{"compound": "ionizing electron collision that splits a free InH molecule to give H + In⁺ + 2e", "method": "ωB97M-V//ωB97X-D3(BJ)", "remark": "not checked against measurements", "thermochemical threshold energy at 0 K [eV]": 8.24}
{"compound": "gas-phase dissociative ionization e⁻ + Fe(CO)3(CNMe) → Fe(CO)3⁺ + CNMe + 2 e⁻", "system": "CNMe: methyl isocyanide", "method": "r2SCAN-D4//ωB97X-D3(BJ)", "remark": "not checked against measurements; a ground state's spin is unsure", "thermochemical threshold energy at 0 K [eV]": 9.67}
{"compound": "the gas-phase ion-pair formation e⁻ + AlF3(OMe2) → AlF3⁻ + Me2O⁺ + e⁻", "method": "r2SCAN-D4//ωB97X-D3(BJ)", "remark": "not checked against measurements", "thermochemical threshold energy at 0 K [eV]": 9.94}
{"compound": "reaction IrHF3(g) + e⁻ → IrHF2⁻(g) + F(g)", "method": "r2SCAN-D4//ωB97X-D3(BJ)", "remark": "not checked against measurements", "thermochemical threshold energy at 0 K [eV]": 0.83}
{"compound": "gas-phase dissociative ionization e⁻ + AlMe(SiH3) → AlMe + SiH3⁺ + 2 e⁻", "method": "r2SCAN-D4//ωB97X-D3(BJ)", "remark": "not checked against measurements", "thermochemical threshold energy at 0 K [eV]": 9.97}
{"compound": "process IrFCl2(g) + e⁻ → IrFCl(g) + Cl⁺(g) + 2e⁻", "method": "CCSD(T)//ωB97X-D3(BJ)", "remark": "not checked against measurements", "thermochemical threshold energy at 0 K [eV]": 15.33}
{"compound": "gas-phase dissociative ionization e⁻ + (CH2SiH2)3 → C3H11Si3 (SMILES [CH]1[SiH2]C[SiH2]C[SiH2]1) + H⁺ + 2 e⁻", "system": "parent molecule: 1,3,5-trisilacyclohexane", "method": "r2SCAN-D4//ωB97X-D3(BJ)", "remark": "not checked against measurements", "thermochemical threshold energy at 0 K [eV]": 17.59}
{"compound": "reaction SnOI(g) + e⁻ → SnO⁻(g) + I(g)", "method": "PBE0-D3(BJ)//ωB97X-D3(BJ)", "remark": "not checked against measurements", "thermochemical threshold energy at 0 K [eV]": 0.28}
{"compound": "process GaCl3(AsH3)(g) + e⁻ → GaCl2(AsH3)(g) + Cl⁺(g) + 2e⁻", "method": "PBE0-D3(BJ)//ωB97X-D3(BJ)", "remark": "not checked against measurements", "thermochemical threshold energy at 0 K [eV]": 17.22}
{"compound": "gas-phase dissociative electron attachment e⁻ + B(iPr)Cl2 → BCl2 + iPr⁻", "method": "PBE0-D3(BJ)//ωB97X-D3(BJ)", "remark": "not checked against measurements", "thermochemical threshold energy at 0 K [eV]": 4.44}
{"compound": "the gas-phase dissociative ionization e⁻ + BiCl → Bi⁺ + Cl + 2 e⁻", "method": "CCSD(T)//ωB97X-D3(BJ)", "remark": "not checked against measurements; an atom's spin-orbit lowering may be too small", "thermochemical threshold energy at 0 K [eV]": 10.24}
{"compound": "gas-phase dissociative electron attachment e⁻ + Zr(MeCp)2(OMe) → Zr(MeCp)2 + OCH3⁻", "method": "B2GP-PLYP-D3(BJ)//ωB97X-D3(BJ)", "remark": "not checked against measurements", "thermochemical threshold energy at 0 K [eV]": 3.43}
{"compound": "the gas-phase dissociative electron attachment e⁻ + RhCp(C2H4)2 → RhCp(C2H4)⁻ + C2H4", "method": "B2GP-PLYP-D3(BJ)//ωB97X-D3(BJ)", "remark": "not checked against measurements", "thermochemical threshold energy at 0 K [eV]": 0.92}
{"compound": "gas-phase dissociative electron attachment e⁻ + In(vinyl)3 → In(vinyl)2⁻ + C2H3", "method": "r2SCAN-D4//ωB97X-D3(BJ)", "remark": "not checked against measurements", "thermochemical threshold energy at 0 K [eV]": 1.29}
{"compound": "dissociation of an isolated WOF4(AsH3) molecule into WF4(AsH3) and O⁻ upon capture of a free electron", "method": "r2SCAN-D4//ωB97X-D3(BJ)", "remark": "not checked against measurements", "thermochemical threshold energy at 0 K [eV]": 6.02}
{"compound": "the gas-phase dissociative ionization e⁻ + SiF2(NH2)2 → SiF(NH2)2 + F⁺ + 2 e⁻", "method": "CCSD(T)//ωB97X-D3(BJ)", "remark": "not checked against measurements", "thermochemical threshold energy at 0 K [eV]": 24.45}
{"compound": "the gas-phase dissociative ionization e⁻ + HCOOH → HCO + OH⁺ + 2 e⁻", "system": "parent molecule: formic acid", "method": "CCSD(T)//ωB97X-D3(BJ)", "thermochemical threshold energy at 0 K [eV]": 17.53}
{"compound": "process e⁻ + ZrCl3(NC4H8) → ZrCl3 + NC4H8⁻ (dissociative attachment, gas phase)", "system": "ligand: pyrrolidino", "method": "ωB97M-V//ωB97X-D3(BJ)", "remark": "not checked against measurements", "thermochemical threshold energy at 0 K [eV]": 3.29}
{"compound": "gas-phase ion-pair formation e⁻ + GaMe2(NCO) → GaMe2⁺ + NCO⁻ + e⁻", "method": "CCSD(T)//ωB97X-D3(BJ)", "remark": "not checked against measurements", "thermochemical threshold energy at 0 K [eV]": 7.16}
{"compound": "dissociation of an isolated LaOCl molecule into LaO and Cl⁻ upon capture of a free electron", "method": "B2GP-PLYP-D3(BJ)//ωB97X-D3(BJ)", "remark": "not checked against measurements", "thermochemical threshold energy at 0 K [eV]": 1.38}
{"compound": "gas-phase dissociative electron attachment e⁻ + SMe → CH3⁻ + S", "system": "parent molecule: methanethiyl radical", "method": "B2GP-PLYP-D3(BJ)//ωB97X-D3(BJ)", "remark": "not checked against measurements", "thermochemical threshold energy at 0 K [eV]": 3.05}
{"compound": "gas-phase dissociative electron attachment e⁻ + InMe2(nPr) → InMe(nPr)⁻ + CH3", "method": "CCSD(T)//ωB97X-D3(BJ)", "remark": "not checked against measurements", "thermochemical threshold energy at 0 K [eV]": 1.38}
{"compound": "gas-phase ion-pair formation e⁻ + AuMe(PH3) → AuMe⁻ + PH3⁺ + e⁻", "method": "PBE0-D3(BJ)//ωB97X-D3(BJ)", "remark": "not checked against measurements", "thermochemical threshold energy at 0 K [eV]": 10.61}
{"compound": "the gas-phase dissociative electron attachment e⁻ + Ru(CO)(PF3) → Ru(CO)⁻ + PF3", "method": "CCSD(T)//ωB97X-D3(BJ)", "remark": "not checked against measurements; some of this molecule's thresholds have a large triples correction; a ground state's spin is unsure; spin-contaminated", "thermochemical threshold energy at 0 K [eV]": 0.56}
{"compound": "gas-phase dissociative electron attachment e⁻ + CH2SiMe3 → CH3Si(CH2)CH3⁻ + CH3", "system": "parent molecule: trimethylsilylmethyl radical", "method": "CCSD(T)//ωB97X-D3(BJ)", "remark": "not checked against measurements", "thermochemical threshold energy at 0 K [eV]": 2.39}
{"compound": "gas-phase EI fragmentation SiF2Br + e⁻ → [SiFBr]⁺ + F + 2e⁻", "method": "ωB97M-V//ωB97X-D3(BJ)", "remark": "not checked against measurements", "thermochemical threshold energy at 0 K [eV]": 14.30}
{"compound": "reaction SnOBr2(g) + e⁻ → SnBr2⁻(g) + O(g)", "method": "PBE0-D3(BJ)//ωB97X-D3(BJ)", "remark": "not checked against measurements", "thermochemical threshold energy at 0 K [eV]": 0.54}
{"compound": "gas-phase dissociative electron attachment e⁻ + NiH(acac) → NiH + acac⁻", "system": "acac: acetylacetonato", "method": "PBE0-D3(BJ)//ωB97X-D3(BJ)", "remark": "not checked against measurements", "thermochemical threshold energy at 0 K [eV]": 0.87}
{"compound": "process AsO2F(g) + e⁻ → AsOF(g) + O⁺(g) + 2e⁻", "method": "PBE0-D3(BJ)//ωB97X-D3(BJ)", "remark": "not checked against measurements", "thermochemical threshold energy at 0 K [eV]": 16.42}
{"compound": "gas-phase dissociative ionization e⁻ + GaMe(dmae) → Ga(dmae)⁺ + CH3 + 2 e⁻", "system": "dmae: 2-dimethylaminoethoxo", "method": "ωB97M-V//ωB97X-D3(BJ)", "remark": "not checked against measurements", "thermochemical threshold energy at 0 K [eV]": 8.62}
{"compound": "the gas-phase dissociative electron attachment e⁻ + GeH3Br → GeH2Br⁻ + H", "method": "ωB97M-V//ωB97X-D3(BJ)", "remark": "not checked against measurements", "thermochemical threshold energy at 0 K [eV]": 1.02}
{"compound": "gas-phase dissociative ionization e⁻ + InCl3(NHMe2) → InCl2(NHMe2)⁺ + Cl + 2 e⁻", "method": "ωB97M-V//ωB97X-D3(BJ)", "remark": "not checked against measurements", "thermochemical threshold energy at 0 K [eV]": 10.85}